DFT results

crystal, system, functional, remark, result
amorphous SiO2 with 4.1 OH per 100 Å² of surface, "reaction O-H* + AlHMe2 → O-AlHMe* + CH4 (AlHMe2 = hydridodimethylaluminium), 1.45 nm² supercell", HSE06-D3(BJ)//r²SCAN+rVV10, not checked against measurements; one patch of a glass that a learned potential made; the gaseous product is hardly bound there; the slab has a lower form, energy of the adsorbed products relative to the separated reactants -2.05 eV
hydroxyl-covered (-111) face of monoclinic-phase HfO2 with 2.3 singly coordinated and 2.3 bridging OH species per nm², "HfCl4 adsorbed on a full inhibitor layer of (dimethylamino)trimethylsilane (bound by SiMe3(NMe2) + H* → SiC3H9* + C2H7N; 3.1 per nm²), at a gas pressure of 10 Pa, in a 1.31 nm² simulation cell", transition-state theory on rev-vdW-DF2//r²SCAN+rVV10, not checked against measurements; with estimated vibrations, "log10 of the equilibrium site occupancy (fraction of sites) by the intact molecule at 250 °C, neglecting reactions -10.7"
bare ruthenium(0001), "reaction Ru(EtCp)2 → C14H17Ru* + H* (by C-H scission; Ru(EtCp)2 = bis(ethylcyclopentadienyl)ruthenium) at a full inhibitor layer of phenol (bound by phenol → C6H5O* + ½ H2; 2.5 per nm²), at a gas pressure of 10 Pa, in a 1.57 nm² simulation cell", transition-state theory on optB88-vdW//r²SCAN+rVV10, "not checked against measurements; assumes that the H is carried off; the inhibitors move aside, over an unknown barrier; with estimated vibrations", "base-10 logarithm of the per-site net rate in s⁻¹ at 150 °C, assuming no competing reactions -13.8; base-10 logarithm of the per-site net rate in s⁻¹ at 250 °C, assuming no competing reactions -11.5; base-10 logarithm of the per-site net rate in s⁻¹ at 350 °C, assuming no competing reactions -9.9"
bare W(110), "MoCl5 adsorbed on a full inhibitor layer of benzenethiol (bound by PhSH → C6H5S* + ½ H2; 2.0 per nm²), 1.48 nm² cell", r²SCAN+rVV10, "the inhibitors move aside, over an unknown barrier", "minimum Cl(molecule)–W(surface) distance 2.49 angstrom; minimum Mo(molecule)–W(surface) distance 2.51 angstrom; Δz of the precursor's Mo from the undisturbed layer's top heavy atom, positive above it 0.1 angstrom; Q_Bader(adsorbate) -1.83 e"
O-terminated TiN(111) with 1 ML O on the sites of the next N layer and H on 1/3 of the O atoms, "reaction O-H* + Hf(OtBu)4 → O-Hf(OtBu)3* + tBuOH (Hf(OtBu)4 = tetrakis(tert-butoxo)hafnium), 1.62 nm² supercell", optB88-vdW//r²SCAN+rVV10, not checked against measurements, overall energy change of reaction from isolated reactants to isolated products -1.71 eV